YNi2Cu4 [I4/mmm]
functional: LDA
computed band gap: 0.00 eV

CuZrBr6 [C2, no. 5], neutral Zr vacancy (V_Zr), 32 atoms/cell
functional: rVV10
total spin magnetic moment of the cell: 1.999 μB
highest spin magnetic moment among all atomic sites: 0.374 μB

Pt3Cu4 [R3, no. 146]
functional: EAM (force field)
isotropic shear modulus μ (Hill approximation): 44.91 GPa
Young's modulus E in the Hill approximation: 124.2 GPa
single-crystal elastic constant C11: 261.1 GPa
single-crystal elastic constant C12: 144.7 GPa
single-crystal elastic constant C13: 125.8 GPa
single-crystal elastic constant C33: 276.6 GPa

Ru2AgCu3 [Amm2, no. 38], (010) surface plane, 7.5 Å thick film
functional: GGA-PBEsol
computed band gap: 0.00 eV

FeCu3PtPd4 [Fmm2, no. 42]
functional: EAM (force field)
isotropic shear modulus μ (Hill approximation): 49.64 GPa
Young's modulus E in the Hill approximation: 134.1 GPa
highest phonon frequency at q = 0 for the cell used in the calculation: 224.5 cm^-1
ΔE_mix vs. I4/mmm FePt4Pd4 and I4/mmm FeCu4Pd4: -10.33 meV per atom
ν_VRH: 0.351
longitudinal sound velocity vl (polycrystalline): 4.253 km s⁻¹

BaPdZnAl [R3m]
functional: GGA-PBEsol
lowest Γ-point phonon frequency excluding acoustic modes (imaginary reported as negative): 59.18 cm^-1

Ta3W5 [P4/mmm, no. 123], (110) surface plane, 4.5 Å thick film
functional: GGA-PBEsol
E_surf: 3.29 J/m^2

2H-tantalum disulfide, Te substitutional on S (Te_S), substituted fraction x = 1/16
functional: PET-MAD-S 1.6 (machine-learned potential)
remark: doubtful: it includes the strain energy of another functional's geometry
ΔE_sub: 1.25 eV